| compound | space group | system | theory | result |
|---|---|---|---|---|
| rock-salt AgCl | Fm-3m | +2.4% biaxial strain in the (111) plane, other dimensions held | DFT-PBEsol | mean NN distance 2.766 Å; smallest first-neighbour distance of silver 2.766 Å; maximum first-shell bond length around silver 2.766 Å |
| Sc₂Ni₂N₃Br₃ | No. 187 | using the Sc₂Ni₂N₃Cl₃ cell parameters | DFT-PBE | mean NN distance 2.137 Å; average distance from the Br site to its first coordination shell 2.527 Å |
| InGa₂As₃ | No. 8 | shear strain of +1.5% between the [100] and [010] directions | DFT-PBE | mean NN distance 2.523 Å; smallest first-neighbour distance of gallium 2.467 Å; maximum first-shell bond length around gallium 2.563 Å |
| In₄PAs₂Sb | No. 160 | (0001)-plane biaxial strain: +3%, cell clamped out of plane | DFT-PBEsol | mean NN distance 2.665 Å; smallest first-neighbour distance of indium 2.581 Å; maximum first-shell bond length around indium 2.854 Å |
| NbSi₂C₃ | No. 119 | ε = -3% along [001], all other strain components zero | DFT-r2SCAN | mean NN distance 1.914 Å; smallest first-neighbour distance of carbon 1.880 Å; maximum first-shell bond length around carbon 2.060 Å |
| NbRh | No. 51 | shear strain of +3% between the [010] and [100] directions | DFT-r2SCAN | mean NN distance 2.707 Å; smallest first-neighbour distance of niobium 2.707 Å; maximum first-shell bond length around niobium 3.011 Å |
| Pb₂SSe | - | two-dimensional crystal, biaxial in-plane strain ε = -1.5% | DFT-PBEsol | mean NN distance 2.737 Å; thickness t measured between outermost atomic centres 2.797 Å; smallest first-neighbour distance of lead 2.683 Å |
| In₄AlSb₅ | No. 44 | shear strain of +3.38% between the [100] and [001] directions | DFT-PBEsol | mean NN distance 2.752 Å; smallest first-neighbour distance of aluminum 2.674 Å; maximum first-shell bond length around aluminum 2.730 Å |
| Cu₃PbO₄ | No. 8 | using the Sn₃PbO₄ cell parameters | rev-vdW-DF2 | mean NN distance 1.919 Å; average distance from the Cu site to its first coordination shell 2.111 Å |
| GaSb | P63mc | on the lattice of InSb | DFT-PBEsol | mean NN distance 2.819 Å; average distance from the Ga site to its 4 nearest neighbors 2.824 Å |
| Pt₃Pd₂Ni₃Si₄ | No. 6 | ε = +1.5% along [001], all other strain components zero | DFT-PBE | mean NN distance 2.359 Å; smallest first-neighbour distance of silicon 2.226 Å; maximum first-shell bond length around silicon 2.812 Å |
| Pb₂ZrTiO₆ | No. 99 | ε = +1% along [110], all other strain components zero | DFT-PBE | mean NN distance 2.046 Å; maximum first-shell bond length around zirconium 2.117 Å |
| monoclinic NaOH | - | ε = +1.6% along [001], all other strain components zero | DFT-PBE | mean NN distance 1.427 Å; smallest first-neighbour distance of oxygen 0.973 Å; maximum first-shell bond length around oxygen 0.973 Å |
| WP | I41md | on the lattice of TaP | DFT-PBEsol | mean NN distance 2.517 Å; average distance from the W site to its 6 nearest neighbors 2.517 Å |
| CrMoN₂ | No. 164 | ε = +2.25% along [11̄00], all other strain components zero | DFT-PBEsol | mean NN distance 2.065 Å; smallest first-neighbour distance of nitrogen 2.034 Å; maximum first-shell bond length around nitrogen 2.167 Å |
| Mn3Co3Pt2 | P-4m2 | +1% uniaxial strain along [001], other dimensions held | DFT-PBE | mean NN distance 2.611 Å; smallest first-neighbour distance of cobalt 2.611 Å; maximum first-shell bond length around cobalt 2.723 Å |